Calculated properties

Q: What does rev-vdW-DF2 give for the sublimation Ga2(C7H16NO2)2(Me)4(s) → Ga2(C7H16NO2)2(Me)4(g) (C7H16NO2 has SMILES COCCNCC(C)(C)[O-]) (molecular crystal, space group P-1, 2 formula units per primitive cell, hypothetical packing copied from the Al analogue) (remark: this method missed its lab check on differences between like compounds; this functional's sublimation energies depend on the pseudopotentials)?
A: The static energy of sublimation ΔE_sub, phonons and molecular vibrations excluded is 149.0 kJ mol⁻¹, the latent heat of sublimation at 298 K, estimated by subtracting 2RT from the static energy is 144.1 kJ mol⁻¹, the energy required to separate the crystal into isolated molecules frozen at their crystal geometry is 157.0 kJ mol⁻¹ and the monomer relaxation energy E(optimized) − E(crystal geometry) is -8.0 kJ mol⁻¹.

Task: estimate the r²SCAN+rVV10//rev-vdW-DF2 result for the sublimation Al2(C17H32N3)2(OMe)2(Me)2(s) → Al2(C17H32N3)2(OMe)2(Me)2(g) (C17H32N3 has SMILES CCN(CC)C(=NC1CCCCC1)[N-]C1CCCCC1) (molecular crystal, space group C2/c, 2 formula units per primitive cell) (remark: the same calculation in rev-vdW-DF2 missed its lab check on differences between like compounds).
Answer: static energy of sublimation ΔE_sub, phonons and molecular vibrations excluded 219.6 kJ mol⁻¹ and Δ_subH at 298 K 219.5 kJ mol⁻¹

Q: What does rev-vdW-DF2 give for solid Zn(C11H11N2)2 (C11H11N2 has SMILES Cc1cc(C)c(-c2ccccn2)[n-]1) (molecular crystal, space group P-1, 4 formula units per primitive cell) (remark: this method missed its lab check on differences between like compounds; this functional's sublimation energies depend on the pseudopotentials)?
A: The static energy of sublimation ΔE_sub, phonons and molecular vibrations excluded is 155.2 kJ mol⁻¹, the latent heat of sublimation at 298 K, estimated by subtracting 2RT from the static energy is 150.2 kJ mol⁻¹, the energy required to separate the crystal into isolated molecules frozen at their crystal geometry is 161.7 kJ mol⁻¹ and the monomer relaxation energy E(optimized) − E(crystal geometry) is -6.5 kJ mol⁻¹.

Q: What does rev-vdW-DF2 give for solid Bi(C5H9O)3 (C5H9O has SMILES CC(C)=CC[O-]) (molecules joined by long bonds, space group P21/c, 4 formula units per primitive cell) (remark: this method missed its lab check on differences between like compounds; the crystal's bond lengths may be wrong, to judge by measurements; this functional's sublimation energies depend on the pseudopotentials)?
A: The static energy of sublimation ΔE_sub, phonons and molecular vibrations excluded is 186.4 kJ mol⁻¹, the latent heat of sublimation at 298 K, estimated by subtracting 2RT from the static energy is 181.4 kJ mol⁻¹, the energy required to separate the crystal into isolated molecules frozen at their crystal geometry is 308.2 kJ mol⁻¹ and the monomer relaxation energy E(optimized) − E(crystal geometry) is -121.8 kJ mol⁻¹.

Q: What does rev-vdW-DF2 give for the sublimation Li2(C10H18N3)2(s) → Li2(C10H18N3)2(g) (C10H18N3 has SMILES CN(C)Cc1ccc(CN(C)C)[n-]1) (molecular crystal, space group P21/c, 4 formula units per primitive cell) (remark: this method missed its lab check on differences between like compounds; this functional's sublimation energies depend on the pseudopotentials)?
A: The static energy of sublimation ΔE_sub, phonons and molecular vibrations excluded is 133.7 kJ mol⁻¹, the latent heat of sublimation at 298 K, estimated by subtracting 2RT from the static energy is 128.7 kJ mol⁻¹, the energy required to separate the crystal into isolated molecules frozen at their crystal geometry is 141.4 kJ mol⁻¹ and the monomer relaxation energy E(optimized) − E(crystal geometry) is -7.7 kJ mol⁻¹.

Q: What does rev-vdW-DF2 give for solid Co(C9H21Si2)2 (C9H21Si2 has SMILES C[Si](C)(C)C=C[CH-][Si](C)(C)C) (molecular crystal, space group P21/c, 4 formula units per primitive cell) (remark: this method missed its lab check on differences between like compounds; this functional's sublimation energies depend on the pseudopotentials)?
A: The static energy of sublimation ΔE_sub, phonons and molecular vibrations excluded is 127.2 kJ mol⁻¹, the latent heat of sublimation at 298 K, estimated by subtracting 2RT from the static energy is 122.2 kJ mol⁻¹, the energy required to separate the crystal into isolated molecules frozen at their crystal geometry is 131.7 kJ mol⁻¹ and the monomer relaxation energy E(optimized) − E(crystal geometry) is -4.5 kJ mol⁻¹.

Task: estimate the rev-vdW-DF2 result for the sublimation 1/2 In2(C12H26N2O2)2(Me)2(s) → InC13H29N2O2(g) (C12H26N2O2 has SMILES CN(C)CCN(CC(C)(C)[O-])CC(C)(C)[O-]) (molecular crystal, space group P21/c, 2 formula units per primitive cell, hypothetical packing copied from the Al analogue) (remark: this method missed its lab check on differences between like compounds; this functional's sublimation energies depend on the pseudopotentials).
Answer: static energy of sublimation ΔE_sub, phonons and molecular vibrations excluded 149.4 kJ mol⁻¹ and latent heat of sublimation at 298 K, estimated by subtracting 2RT from the static energy 144.4 kJ mol⁻¹

Q: What does r²SCAN-D4//rev-vdW-DF2 give for the sublimation Al2(C11H23NO3)2(Me)2(s) → Al2(C11H23NO3)2(Me)2(g) (C11H23NO3 has SMILES COCCN(CC(C)(C)[O-])CC(C)(C)[O-]) (molecular crystal, space group P-1, 1 formula unit per primitive cell) (remark: the same calculation in rev-vdW-DF2 missed its lab check on differences between like compounds)?
A: The static energy of sublimation ΔE_sub, phonons and molecular vibrations excluded is 172.9 kJ mol⁻¹, the Δ_subH at 298 K is 166.5 kJ mol⁻¹ and the D4 London dispersion contribution to the sublimation energy (no vibrations) is 112.9 kJ mol⁻¹.

Task: estimate the r²SCAN+rVV10//rev-vdW-DF2 result for the sublimation Fe2(StBu)2(NO)4(s) → Fe2(StBu)2(NO)4(g) (molecular crystal, space group C2/m, 1 formula unit per primitive cell) (remark: the same calculation in rev-vdW-DF2 missed its lab check on differences between like compounds).
Answer: static energy of sublimation ΔE_sub, phonons and molecular vibrations excluded 130.3 kJ mol⁻¹ and Δ_subH at 298 K 124.8 kJ mol⁻¹

Task: estimate the r²SCAN-D4//rev-vdW-DF2 result for solid Mn(C7H11)(PMe3)(CO)2 (C7H11 has SMILES C=C(C)[CH-]C(=C)C) (molecular crystal, space group Pnma, 4 formula units per primitive cell) (remark: the same calculation in rev-vdW-DF2 missed its lab check on differences between like compounds).
Answer: static energy of sublimation ΔE_sub, phonons and molecular vibrations excluded 102.9 kJ mol⁻¹, Δ_subH at 298 K 96.8 kJ mol⁻¹ and D4 London dispersion contribution to the sublimation energy (no vibrations) 65.1 kJ mol⁻¹

Q: What does rev-vdW-DF2 give for the sublimation 1/2 Ta2(C3H9NSi)2(NMe2)6(s) → TaC9H27N4Si(g) (C3H9NSi has SMILES C[Si](C)(C)[N-2]) (molecular crystal, space group P-1, 6 formula units per primitive cell) (remark: this method missed its lab check on differences between like compounds; this functional's sublimation energies depend on the pseudopotentials)?
A: The static energy of sublimation ΔE_sub, phonons and molecular vibrations excluded is 136.7 kJ mol⁻¹ and the latent heat of sublimation at 298 K, estimated by subtracting 2RT from the static energy is 131.7 kJ mol⁻¹.

Task: estimate the rev-vdW-DF2 result for solid Sc(C13H28N3)3 (C13H28N3 has SMILES CC(C)N=C([N-]C(C)C)N(C(C)C)C(C)C) (molecular crystal, space group P21/c, 4 formula units per primitive cell, hypothetical packing copied from the Ce analogue) (remark: this method missed its lab check on differences between like compounds; this functional's sublimation energies depend on the pseudopotentials).
Answer: static energy of sublimation ΔE_sub, phonons and molecular vibrations excluded 178.0 kJ mol⁻¹, latent heat of sublimation at 298 K, estimated by subtracting 2RT from the static energy 173.1 kJ mol⁻¹, energy required to separate the crystal into isolated molecules frozen at their crystal geometry 186.1 kJ mol⁻¹ and monomer relaxation energy E(optimized) − E(crystal geometry) -8.1 kJ mol⁻¹

Q: What does r²SCAN-D4//rev-vdW-DF2 give for the sublimation In2(dmae)2(Me)4(s) → In2(dmae)2(Me)4(g) (molecular crystal, space group Pna21) (remark: the same calculation in rev-vdW-DF2 missed its lab check on differences between like compounds)?
A: The static energy of sublimation ΔE_sub, phonons and molecular vibrations excluded is 112.1 kJ mol⁻¹, the Δ_subH at 298 K is 107.6 kJ mol⁻¹ and the D4 London dispersion contribution to the sublimation energy (no vibrations) is 72.1 kJ mol⁻¹.

Task: estimate the PBE0-D4//rev-vdW-DF2 result for the sublimation Sr2(iPr-guan)4(s) → Sr2(iPr-guan)4(g) (molecular crystal, space group P-1, 2 formula units per primitive cell) (remark: the same calculation in rev-vdW-DF2 missed its lab check on differences between like compounds).
Answer: static energy of sublimation ΔE_sub, phonons and molecular vibrations excluded 155.3 kJ mol⁻¹, latent heat of sublimation at 298 K, estimated by subtracting 2RT from the static energy 150.4 kJ mol⁻¹ and D4 London dispersion contribution to the sublimation energy (no vibrations) 196.4 kJ mol⁻¹

Q: What does r²SCAN+rVV10//rev-vdW-DF2 give for solid Lu(C9H15O2)3(phen) (C9H15O2 has SMILES CC(C)C(=O)C=C([O-])C(C)C) (molecular crystal, space group P21/c, 4 formula units per primitive cell, hypothetical packing copied from the Dy analogue) (remark: the same calculation in rev-vdW-DF2 missed its lab check on differences between like compounds)?
A: The static energy of sublimation ΔE_sub, phonons and molecular vibrations excluded is 206.3 kJ mol⁻¹ and the latent heat of sublimation at 298 K, estimated by subtracting 2RT from the static energy is 201.4 kJ mol⁻¹.

Q: What does PBE0-D4//rev-vdW-DF2 give for solid Al2Ni(acac)4(OiPr)4 (molecular crystal, space group Ccce, 2 formula units per primitive cell) (remark: the same calculation in rev-vdW-DF2 missed its lab check on differences between like compounds)?
A: The static energy of sublimation ΔE_sub, phonons and molecular vibrations excluded is 162.3 kJ mol⁻¹, the Δ_subH at 298 K is 160.1 kJ mol⁻¹ and the D4 London dispersion contribution to the sublimation energy (no vibrations) is 198.5 kJ mol⁻¹.